| Crystal | Space group | Functional | Result |
|---|---|---|---|
| CdBe2Se3 | Fdd2 | r²SCAN | hole effective mass along a 0.39 m0; m_h* (∥ c) 0.82 m0; m_h* (∥ b) 3.1 m0 |
| MgBeSn2As4 | I-4 | r2SCAN+rVV10 | hole effective mass m_h* in the (001) plane 0.38 m0; m_h* (∥ c) 0.47 m0 |
| Ca2InAlF8 | P2/m | r²SCAN | hole effective mass at 3° from the c* axis 1.4 m0; m_h* (∥ b) 1.8 m0; effective mass of holes at 3° to the a-axis 12 m0 |
| Na2CaNpBr8 | P2/m | r2SCAN+rVV10 | hole mass along an axis tilted 13° from [10−1] 3.2 m0; hole mass along an axis tilted 17° from [101] 9.3 m0; m_h* (∥ b) 12 m0 |
| Cs2HfBi2 | Ibam | r2SCAN+rVV10 | m_h* (∥ c) 0.15 m0; m_h* (∥ b) 0.93 m0; hole effective mass along a 2.7 m0 |
| CsPu(AsO4)2 | P-3 | r²SCAN | hole effective mass m_h* in the (001) plane 7.0 m0; m_h* (∥ c) 9.2 m0 |
| CsBaLaCl6 | P-31c | r2SCAN+rVV10 | hole effective mass m_h* in the (001) plane 18 m0; m_h* (∥ c) 7.0 m0 |
| Rb2GdTmS4 | P-3m1 | r2SCAN+rVV10 | hole effective mass m_h* in the (001) plane 0.76 m0 |
| Li4Am(BO3)2 | P42/mnm | r²SCAN | m_h* (∥ c) 30 m0 |
| MgPdCm2O6 | P21/c | r²SCAN | hole effective mass at 9° from the normal to the bc plane 7.6 m0; hole effective mass m_h* at 9° from [001] 11 m0; m_h* (∥ b) 22 m0 |
| Fr3Am(PO4)2 | P-3m1 | r²SCAN | hole effective mass m_h* in the (001) plane 18 m0 |
| BaCdOS | P63mc | r²SCAN | hole effective mass m_h* in the (001) plane 4.1 m0; m_h* (∥ c) 2.8 m0 |